Computed values

At the rev-vdW-DF2 level, chlorine abstraction from adsorbed Al(Me-amd)Cl by the aluminum/ruthenium-terminated (110) face of RuAl to leave Al(Me-amd) and Cl on the surface (Me-amd: N,N'-dimethylacetamidinate) shows a breaking Al-Cl bond distance at the TS of 2.64 angstrom, a modulus of the imaginary harmonic frequency of the transition structure on a rigid slab of 86 cm^-1, a net Bader charge of the adsorbate at the transition state of 0.59 e and a change in forward activation energy on including zero-point energy of -0.01 eV.